Computed values

We ran r²SCAN+rVV10 on a neutral Ni-on-As antisite in Zr2NiAsP (P63/mmc) (30-atom cell) and found that its density of states within about 0.4 eV of the Fermi level is 0.403 states/eV per atom.